Within r2SCAN+rVV10, a single K atom on unsupported monolayer hexagonal BN with a six-atom ring hole passivated by 6 H, one per rim atom (where it lands) (remark: this method missed its lab check) is found to have a perpendicular distance from the mid-plane of the sheet of 2.89 angstrom. W on pristine free-standing 1L h-BN (single atom) (at the transition state for passing through) was studied in r2SCAN+rVV10, where its perpendicular distance from the mid-plane of the sheet equals 0.73 angstrom, its Bader partial charge of tungsten equals 1.13 e, its Hirshfeld spin population of W, N↑ − N↓ equals 0.14 μB, its spin moment of the whole cell (N↑ − N↓) equals 0 μB, its minimum W–N distance equals 1.93 angstrom and its minimum W–B distance equals 1.99 angstrom. single Ni atom on freestanding 1H-phase TaS2 monolayer with two S vacancies on opposite faces at nearest sites (at the transition state for passing through) was studied in rev-vdW-DF2, where its perpendicular distance from the mid-plane of the sheet equals 0.00 angstrom, its Bader partial charge of nickel equals -0.66 e, its Hirshfeld spin population of Ni, N↑ − N↓ equals 0.00 μB, its spin moment of the whole cell (N↑ − N↓) equals 0 μB, its minimum Ni–Ta distance equals 2.33 angstrom and its E_def of the sheet equals 0.61 eV. Within r2SCAN+rVV10, one Sc atom on free-standing graphene with a divacancy whose 4 rim atoms are replaced by O (at the transition state for passing through) is found to have a perpendicular distance from the mid-plane of the sheet of 0.33 angstrom, a Bader partial charge of scandium of 1.87 e, a Hirshfeld spin population of Sc, N↑ − N↓ of 0.04 μB, a spin moment of the whole cell (N↑ − N↓) of 1 μB, a minimum Sc–O distance of 1.95 angstrom and a minimum Sc–C distance of 2.09 angstrom.